* 4H-ZnS, antisite Zn on the S sublattice (Zn_S), site 2a at 0 0 0.19: r2SCAN with HSE06 band edges (remark: further charges may be stable) unpaired electrons (charge +2) 0.00, unpaired electrons (charge +1) 1, unpaired electrons (charge 0) 0.00, unpaired electrons (charge -1) 1
* Sr2ScGaO5 (Ima2), F-on-O substitution (F_O), site 8c at 0.01 0.75 0.25: r2SCAN with HSE06 band edges unpaired electrons (charge +1) 0.00, unpaired electrons (charge 0) 1, unpaired electrons (charge -1) 0.00
* Y2Mo4O15 (P2_1/c), H interstitial (H_i): r2SCAN with HSE06 band edges (remark: further charges may be stable) unpaired electrons (charge +1) 0.00, unpaired electrons (charge 0) 1
* orthorhombic LaTaO4, Eu-on-La substitution (Eu_La): r2SCAN with HSE06 band edges (remark: The perfect crystal gains by a distortion that a defect or a carrier set off in another calculation, so it is probably unstable at 0 K, and these numbers are for the undistorted form) unpaired electrons (charge 0) 6, unpaired electrons (charge -1) 7
* LaSiP3 (P2_1/c), C-on-P substitution (C_P), site 4e at 0.16 0.06 0.46: r2SCAN with HSE06 band edges (remark: further charges may be stable) unpaired electrons (charge 0) 1, unpaired electrons (charge -1) 0.00
* CuScHfSe4 (Imma), antisite Cu on the Sc sublattice (Cu_Sc): r2SCAN with HSE06 band edges (remark: further charges may be stable) unpaired electrons (charge -1) 1, unpaired electrons (charge -2) 0.00
* B-Ta2O5, Sn-on-Ta substitution (Sn_Ta): r2SCAN with HSE06 band edges (remark: further charges may be stable) unpaired electrons (charge 0) 1, unpaired electrons (charge -1) 0.00
* CaAl2Si2-type BaCd2As2, As self-interstitial (As_i): r2SCAN+rVV10 with HSE06 band edges (remark: further charges may be stable) unpaired electrons (charge +3) 0.00, unpaired electrons (charge +2) 1, unpaired electrons (charge +1) 0.00, unpaired electrons (charge 0) 1, unpaired electrons (charge -1) 0.00